{"formula": "beta-SO3", "xc": "r²SCAN", "calculated density [g/cm3]": 2.39, "energy above the convex hull of competing phases [meV per atom]": -186, "crystal binding energy relative to isolated atoms [eV per atom]": 3.99, "experiment": "density 2.42 g/cm³ (asbestos-like form); SO3 (phase not stated): cohesive energy 1480.8 kJ/mol, or 3.8369 eV per atom (298 K)"}
{"formula": "Rb2BaSc9Hf6N18", "sg": "P-31m", "xc": "r²SCAN", "calculated density [g/cm3]": 7.36, "crystal binding energy relative to isolated atoms [eV per atom]": 6.44, "DOS at E_F [per eV per atom]": 0.084}
{"formula": "Th6Pt4Sn3", "sg": "I4/mcm", "xc": "r²SCAN", "calculated density [g/cm3]": 12.38, "energy above the convex hull of competing phases [meV per atom]": 53, "crystal binding energy relative to isolated atoms [eV per atom]": 6.28, "DOS at E_F [per eV per atom]": 0.72}
{"formula": "CoNi3Pt2", "sg": "C2/m", "xc": "r²SCAN", "calculated density [g/cm3]": 13.81, "crystal binding energy relative to isolated atoms [eV per atom]": 5.08, "DOS at E_F [per eV per atom]": 0.697}
{"formula": "Au3Ti6N4", "sg": "P3m1", "xc": "r²SCAN", "calculated density [g/cm3]": 9.58, "energy above the convex hull of competing phases [meV per atom]": 63, "crystal binding energy relative to isolated atoms [eV per atom]": 5.76, "DOS at E_F [per eV per atom]": 0.39}
{"formula": "ThZr2N4", "sg": "Pnma", "xc": "r²SCAN", "calculated density [g/cm3]": 8.29, "energy above the convex hull of competing phases [meV per atom]": 29, "crystal binding energy relative to isolated atoms [eV per atom]": 7.03}
{"formula": "Cs3Al11O18", "sg": "P-3m1", "xc": "r²SCAN+rVV10", "calculated density [g/cm3]": 4.17, "energy above the convex hull of competing phases [meV per atom]": 54, "crystal binding energy relative to isolated atoms [eV per atom]": 6.08}
{"formula": "YScC", "sg": "R3", "xc": "r²SCAN", "calculated density [g/cm3]": 3.93, "energy above the convex hull of competing phases [meV per atom]": 95, "crystal binding energy relative to isolated atoms [eV per atom]": 5.66, "DOS at E_F [per eV per atom]": 0.54}
{"formula": "InAlBi2", "sg": "I-42d", "xc": "r²SCAN+rVV10", "calculated density [g/cm3]": 6.70, "energy above the convex hull of competing phases [meV per atom]": 13, "crystal binding energy relative to isolated atoms [eV per atom]": 2.88, "DOS at E_F [per eV per atom]": 0.00}
{"formula": "CaYCuAs2", "sg": "P63mc", "xc": "r²SCAN", "calculated density [g/cm3]": 5.19, "energy above the convex hull of competing phases [meV per atom]": 25, "crystal binding energy relative to isolated atoms [eV per atom]": 4.44}
{"formula": "CaSn2As2", "sg": "R-3m", "xc": "r²SCAN", "calculated density [g/cm3]": 5.37, "energy above the convex hull of competing phases [meV per atom]": -46, "crystal binding energy relative to isolated atoms [eV per atom]": 3.46, "DOS at E_F [per eV per atom]": 0.05}
{"formula": "La2Sn", "sg": "I4/mmm", "xc": "r²SCAN+rVV10", "calculated density [g/cm3]": 7.00, "energy above the convex hull of competing phases [meV per atom]": 42, "crystal binding energy relative to isolated atoms [eV per atom]": 4.69, "DOS at E_F [per eV per atom]": 0.47}
{"formula": "SrV11As8O35", "sg": "P4", "xc": "r²SCAN+U", "calculated density [g/cm3]": 3.92, "energy above the convex hull of competing phases [meV per atom]": 43}
{"formula": "LiIr2O4", "sg": "P2/m", "xc": "r²SCAN", "calculated density [g/cm3]": 9.58, "energy above the convex hull of competing phases [meV per atom]": 198, "crystal binding energy relative to isolated atoms [eV per atom]": 4.86, "DOS at E_F [per eV per atom]": 0.26}
{"formula": "SrCa3O4", "sg": "Pm-3m", "xc": "r²SCAN", "calculated density [g/cm3]": 3.83, "energy above the convex hull of competing phases [meV per atom]": 45, "crystal binding energy relative to isolated atoms [eV per atom]": 5.54}
{"formula": "Rb2Sc6Se9", "sg": "P-31m", "xc": "r²SCAN", "calculated density [g/cm3]": 4.28, "energy above the convex hull of competing phases [meV per atom]": 10, "crystal binding energy relative to isolated atoms [eV per atom]": 4.74, "DOS at E_F [per eV per atom]": 0.32}
{"formula": "Tl2HfO3", "sg": "Pnma", "xc": "r²SCAN", "calculated density [g/cm3]": 8.06, "energy above the convex hull of competing phases [meV per atom]": 52, "crystal binding energy relative to isolated atoms [eV per atom]": 5.36}
{"formula": "cuprite-type Ag2O", "xc": "r²SCAN", "calculated density [g/cm3]": 7.15, "energy above the convex hull of competing phases [meV per atom]": -10, "crystal binding energy relative to isolated atoms [eV per atom]": 3.01, "experiment": "density 7.1 g/cm³ (293 to 298 K), cohesive energy 2.92 eV per atom (heats of formation)"}
{"formula": "AcAl4", "sg": "I4/mmm", "xc": "r²SCAN", "calculated density [g/cm3]": 4.96, "energy above the convex hull of competing phases [meV per atom]": -22, "crystal binding energy relative to isolated atoms [eV per atom]": 3.93, "DOS at E_F [per eV per atom]": 0.36}
{"formula": "Ga2SiO5", "sg": "Pnnm", "xc": "r²SCAN", "calculated density [g/cm3]": 4.42, "energy above the convex hull of competing phases [meV per atom]": 19, "crystal binding energy relative to isolated atoms [eV per atom]": 5.49}
{"formula": "Cu11MgHg6Sn5BTe24", "sg": "P1", "xc": "HSEsol", "calculated density [g/cm3]": 6.70}
{"formula": "Fe9Co4Zn12", "sg": "I4/mmm", "xc": "r²SCAN", "calculated density [g/cm3]": 8.02, "energy above the convex hull of competing phases [meV per atom]": 100, "crystal binding energy relative to isolated atoms [eV per atom]": 3.13, "DOS at E_F [per eV per atom]": 0.55}
{"formula": "MgSnP2", "sg": "I-42d", "xc": "r²SCAN+rVV10", "calculated density [g/cm3]": 3.43, "crystal binding energy relative to isolated atoms [eV per atom]": 3.50}
{"formula": "Ag2HgGeTe2S2", "sg": "C2", "xc": "r²SCAN+rVV10", "calculated density [g/cm3]": 6.34, "energy above the convex hull of competing phases [meV per atom]": 47, "crystal binding energy relative to isolated atoms [eV per atom]": 2.96}
{"formula": "CsBa11La4Au24Zn8", "sg": "P6/mmm", "xc": "r²SCAN", "calculated density [g/cm3]": 9.43, "energy above the convex hull of competing phases [meV per atom]": 21, "crystal binding energy relative to isolated atoms [eV per atom]": 3.47, "DOS at E_F [per eV per atom]": 0.60}
{"formula": "MgAl2SnN4", "sg": "Pc", "xc": "r²SCAN+rVV10", "calculated density [g/cm3]": 4.40, "energy above the convex hull of competing phases [meV per atom]": 8, "crystal binding energy relative to isolated atoms [eV per atom]": 5.11}
{"formula": "Ti4Fe3Hg2", "sg": "I4/mmm", "xc": "r²SCAN", "calculated density [g/cm3]": 9.01, "energy above the convex hull of competing phases [meV per atom]": 43, "crystal binding energy relative to isolated atoms [eV per atom]": 3.88, "DOS at E_F [per eV per atom]": 0.67}
{"formula": "CsTi3Bi4Se", "sg": "P6/mmm", "xc": "r²SCAN+rVV10", "calculated density [g/cm3]": 7.47, "energy above the convex hull of competing phases [meV per atom]": 88, "crystal binding energy relative to isolated atoms [eV per atom]": 3.68, "DOS at E_F [per eV per atom]": 0.50}
{"formula": "HfRuTe", "sg": "F-43m", "xc": "r²SCAN+rVV10", "calculated density [g/cm3]": 11.12, "energy above the convex hull of competing phases [meV per atom]": 57, "crystal binding energy relative to isolated atoms [eV per atom]": 6.02}
{"formula": "FeNiP6", "sg": "C2/m", "xc": "r²SCAN", "calculated density [g/cm3]": 4.32, "energy above the convex hull of competing phases [meV per atom]": -19, "crystal binding energy relative to isolated atoms [eV per atom]": 4.11, "DOS at E_F [per eV per atom]": 0.04}
{"formula": "Ce2O(PO4)2", "sg": "Cmce", "xc": "r²SCAN+U", "calculated density [g/cm3]": 3.98, "energy above the convex hull of competing phases [meV per atom]": -14}
{"formula": "Hf2Pd4Pt9", "sg": "P63/mcm", "xc": "r²SCAN", "calculated density [g/cm3]": 17.99, "energy above the convex hull of competing phases [meV per atom]": 47, "crystal binding energy relative to isolated atoms [eV per atom]": 5.94, "DOS at E_F [per eV per atom]": 0.55}